Calculated properties

Compound  Symmetry  Functional  Remark  Mixing enthalpy with respect to Cmmm Na2GeBr4 and Cmmm Na2GeCl4 [meV/atom]
Na2GeBr2Cl2  #65  PBEsol  doubtful: the cell and its end members may not have kept one structure  -10.18